Computed values

We ran DFT (PBEsol) on Zr2C (P-3m1) (remark: without LO-TO splitting) and found that its top zone-centre optical mode is 561 1/cm.

We ran DFT (PBEsol) on monoclinic CuAl₂Se₃I (Cm, #8) (at p = 8 GPa) (remark: without LO-TO splitting) and found that its top zone-centre optical mode is 423 1/cm.

When WRu2Ni (P4/mmm) (-2% uniaxial strain along [001]) is calculated with DFT (PBEsol) (remark: without LO-TO splitting), the top zone-centre optical mode is 239 1/cm.

We ran r2SCAN meta-GGA on WAl (P4/mmm) (remark: without LO-TO splitting) and found that its top zone-centre optical mode is 341 1/cm.

When rhombohedral Sc₂SnAs (R-3m, #166) is calculated with DFT-LDA (remark: without LO-TO splitting), the top zone-centre optical mode is 285 1/cm.

When trigonal V₂SiMoC₄ (P3m1, #156) (-0.5% biaxial strain parallel to (0001)) is calculated with PET-MAD-S 1.6 (machine-learned potential) (remark: without LO-TO splitting), the top zone-centre optical mode is 784 1/cm.

When tetragonal ordered AlSb₀.₅As₀.₅ (P4/mmm, #123) is calculated with WC (remark: without LO-TO splitting), the top zone-centre optical mode is 268 1/cm.

We ran HSE06 hybrid DFT on tetragonal Rh₂ZnIn (P4/mmm, #123) (+1% biaxial strain parallel to (110)) (remark: without LO-TO splitting) and found that its top zone-centre optical mode is 207 1/cm.

We ran r2SCAN meta-GGA on tetragonal ordered InP₀.₂₅As₀.₅Sb₀.₂₅ (I-4, #82) (remark: without LO-TO splitting) and found that its top zone-centre optical mode is 294 1/cm.

We ran r2SCAN meta-GGA on rhombohedral ordered Ga₀.₈₇₅Al₀.₁₂₅Sb (R3m, #160) (remark: without LO-TO splitting) and found that its top zone-centre optical mode is 327 1/cm.

We ran WC on tetragonal SrNaN (I4mm, #107) (remark: without LO-TO splitting) and found that its top zone-centre optical mode is 349 1/cm.

We ran PET-OMat-S (machine-learned potential) on tetragonal KNaCdTe₂ (I-4m2, #119) (remark: without LO-TO splitting) and found that its top zone-centre optical mode is 199 1/cm.

When cubic Cs₂FeCdC₆N₆ (Fm-3m, #225) is calculated with DFT (PBEsol) (remark: without LO-TO splitting), the top zone-centre optical mode is 2182 1/cm.

We ran DFT (PBEsol) on tetragonal BaRuSb (P4/nmm, #129) (remark: without LO-TO splitting) and found that its top zone-centre optical mode is 218 1/cm.

When NbGe2 (I4/mmm) is calculated with rev-vdW-DF2 (remark: without LO-TO splitting), the top zone-centre optical mode is 214 1/cm.

When trigonal La₅YO₉ (P3m1, #156) is calculated with DFT (PBEsol) (remark: without LO-TO splitting), the top zone-centre optical mode is 541 1/cm.

We ran SevenNet-l3i5 (machine-learned potential) on Co3Nb2O8 (P-1) (remark: without LO-TO splitting) and found that its top zone-centre optical mode is 757 1/cm.

When tetragonal Ti₂Pt (I4/mmm, #139) is calculated with BEEF-vdW (remark: without LO-TO splitting), the top zone-centre optical mode is 316 1/cm.

When Sc4Sb3Se (Pm-3m) is calculated with DFT (PBEsol) (remark: without LO-TO splitting), the top zone-centre optical mode is 245 1/cm.

We ran EAM (force field) on tetragonal ZrPd₃ (I4/mmm, #139) (remark: without LO-TO splitting) and found that its top zone-centre optical mode is 213 1/cm.

When hexagonal LiNbO₂ (P6₃/mmc, #194) (-1% biaxial strain parallel to (10-10)) is calculated with HISS (remark: without LO-TO splitting), the top zone-centre optical mode is 767 1/cm.

When tetragonal MgZr₃ (I4/mmm, #139) (+1.5% equibiaxial strain in (001), other strain components zero) is calculated with PET-MAD-S 1.6 (machine-learned potential) (remark: without LO-TO splitting), the top zone-centre optical mode is 232 1/cm.

We ran HSE06 hybrid DFT on trigonal ordered KSnP₀.₅Sb₀.₅ (P3m1, #156) (remark: without LO-TO splitting) and found that its top zone-centre optical mode is 278 1/cm.

When triclinic LiC₂HO₂ (P-1, #2) (uniaxial strain ∥ [100]: +1.5%) is calculated with DFT (PBEsol) (remark: without LO-TO splitting), the top zone-centre optical mode is 3088 1/cm.

We ran DFT-LDA on tetragonal CaGeTe₂ (P4/mmm, #123) (remark: without LO-TO splitting) and found that its top zone-centre optical mode is 213 1/cm.

We ran DFT (PBEsol) on tetragonal WPd₃ (I4/mmm, #139) (at p = 5 GPa) (remark: without LO-TO splitting) and found that its top zone-centre optical mode is 239 1/cm.

We ran rVV10 on triclinic MoN₂F₄ (P-1, #2) (uniaxial strain ∥ [100]: +1.6%) (remark: without LO-TO splitting) and found that its top zone-centre optical mode is 2320 1/cm.

We ran CHGNet 0.3.0+D3(BJ) (machine-learned potential) on In3Ga3Sb2P4 (Cm) (remark: without LO-TO splitting) and found that its top zone-centre optical mode is 272 1/cm.

When tetragonal BaMgPt₂In (I-4m2, #119) is calculated with HSE06 hybrid DFT (remark: without LO-TO splitting), the top zone-centre optical mode is 233 1/cm.

We ran PET-OMAD-S (machine-learned potential) on hexagonal Ti₄GeC₂P (P-6m2, #187) (remark: without LO-TO splitting) and found that its top zone-centre optical mode is 619 1/cm.

We ran DFT (PBEsol) on Ta4NbW (C2/m) (+1.6% biaxial strain in the (010) plane) (remark: without LO-TO splitting) and found that its top zone-centre optical mode is 202 1/cm.

When orthorhombic BeHgCdTe₃ (Imm2, #44) is calculated with HSE06 hybrid DFT (remark: without LO-TO splitting), the top zone-centre optical mode is 433 1/cm.